DFT results

Within HSE, the complex formed by a N self-interstitial and Mn substituting for Ga (N_i–Mn_Ga) in wurtzite GaN (charge -1, spin 2, about Cs symmetry, nucleus: Mn with 5 N at 1.92 to 2.12 Å, part of the defect and with the most spin) (remark: not checked against measurements) is found to have a nuclear quadrupole coupling constant of ⁵⁵Mn of 27.9 MHz and a η_Q of 0.24.